According to MS2, the (11-20) surface of SiSn (space group P63mc) (8.5 Å film, hydrogen-capped) has an ionisation energy of 5.03 eV. According to HSE06@PBE, an ultrathin sheet of orthorhombic ordered Sn0.5Ge0.5Se (space group Pmc21, no. 26) (2L) (remark: doubtful) has an ionisation energy of 5.03 eV. According to HSE, tetragonal ordered Sn0.5Ge0.5O2(001) surface (space group P-421m, no. 113) (slab thickness = 6.1 Å) has an ionisation energy of 9.19 eV. At the GGA-PBEsol level, the (001) facet of cubic hafnium oxysulfide (HfOS) (space group P213, no. 198) (slab thickness = 11.3 Å) shows an ionisation energy of 5.09 eV. At the revPBE level, orthorhombic Zn2CdS2Se(100) surface (space group Imm2, no. 44) (slab thickness = 8.0 Å) shows an ionisation energy of 5.71 eV. According to rev-vdW-DF2, an ultrathin sheet of monoclinic MoSeTe (space group Pm, no. 6) (1L nanosheet) (remark: doubtful) has an ionisation energy of 5.04 eV. At the DFT-LDA level, the (110) surface of Mg3ZnS4 (space group P4/mmm) (10.2 Å film) shows an ionisation energy of 5.47 eV. According to r²SCAN, wurtzite cadmium(II) oxide(10-10) surface (slab thickness = 12.4 Å) has an ionisation energy of 5.67 eV.